compound & symmetry & case & theory & remark & result \\
\hline
intermetallic MgAg₈Sn₂ & C2/m & (110) face, 11.8 Å thick & r2SCAN & - & average nearest-neighbor distance 2.841 Å; slab thickness d between the centres of the outermost atoms 11.07 Å; minimum atomic pair distance r_min 2.718 Å \\
lanthanum platinum tin silicide (La₂Pt₄SnSi₃) & P4̄m2 & neutral missing silicon atom (5-fold site), 30-site supercell, all Δμ = 0 relative to the elemental phases & r2SCAN & doubtful: it includes the strain energy of another functional's geometry & E_form 2.6 eV \\
intermetallic Nb₇Mo & P4/mmm & neutral missing niobium atom (site 1 of 4), calculated in a cell of 32 atoms & r2SCAN & - & density of states N(E) averaged over approximately E_F ± 0.4 eV 1.177 states/eV per atom \\
intermetallic Mg₄Au₃Cu & R3̄m & platinum at the gold position (14-fold site), 1 in every 12 substituted & WC & - & density of states N(E) averaged over approximately E_F ± 0.4 eV 0.274 states/eV per atom \\
zirconium titanium selenide (ZrTiSe₄) & P2/m & tin at the selenium position (next to 1 Ti and 2 Zr), 1 in every 16 substituted & LDA & - & density of states N(E) averaged over approximately E_F ± 0.4 eV 0.545 states/eV per atom \\
intermetallic CoNiCu₂ & P3m1 & palladium at the cobalt position, 25% Pd doping & PBEsol & - & density of states N(E) averaged over approximately E_F ± 0.4 eV 0.881 states/eV per atom; spin polarisation near the Fermi level -53.47 %; net spin magnetic moment per cell 6.886 μ_B; maximum site-projected spin moment 1.665 μ_B \\
Ga2Al3P2Sb3 & R3m & neutral Ga vacancy (site 1 of 2), 40-atom cell & r2SCAN & doubtful: the moment doesn't fit the electron count, so bands are partly filled on this k-mesh & net spin magnetic moment per cell 0.778 μ_B; maximum site-projected spin moment 0.286 μ_B \\
Cd3Sn3WO12 & R3 & neutral Cd-on-Sn antisite, 38-atom cell, from the pure elements & BLYP & doubtful: it includes the strain energy of another functional's geometry & E_form 3.8 eV \\
K2Li2RhO4 & C2/m & F substituting for O (3-fold site), 1 in 16 & HSE06 & - & calculated width of the largest electronic gap close to E_F 0.892 eV; calculated HOMO-LUMO energy gap ΔE_HL 0.440 eV; net spin magnetic moment per cell 3 μ_B; maximum site-projected spin moment 0.711 μ_B \\
Al₇As₅Sb₂ & Cm & neutral missing arsenic atom (site 3 of 3), calculated in a cell of 28 atoms & r2SCAN & - & avg. 1NN radial relaxation around the defect (+ outward, − inward) -0.280 Å; maximum change in position of a host atom 0.803 Å \\
gallium aluminum antimonide (GaAl₃Sb₄) & Pmm2 & neutral missing aluminum atom (site 1 of 2), 32-site supercell, all Δμ = 0 relative to the elemental phases & PBEsol & doubtful & E_form 2.6 eV \\
SSeSn & C2/c & 2D sheet, number of layers: 1 & r2SCAN+D3(BJ) & - & harmonic mean of the directional hole effective masses 0.652 m_e \\
LiC₂HO₂ & P1̄ & (010) face, 4.7 Å thick & optB88-vdW & - & valence band maximum below the vacuum level 6.4 eV \\
yttrium oxide (Y₃O) & R3̄c & fluorine at the oxygen position, 1 in every 8 substituted & r2SCAN & - & density of states N(E) averaged over approximately E_F ± 0.4 eV 1.008 states/eV per atom \\
VMoSi4 & Cmme & - & r2SCAN & doubtful & VRH shear modulus G 160.5 GPa; ν_H 0.186; v_L (polycrystal) 8.679 km s⁻¹; polycrystalline transverse sound velocity 5.388 km s⁻¹; Debye temperature from elastic constants 752.5 K \\
Br₂Cl₄PtTl₂ & I4/mmm & (101) face, 5.7 Å thick & HISS & doubtful: it includes the strain energy of another functional's geometry & surface energy 0.0 J/m² \\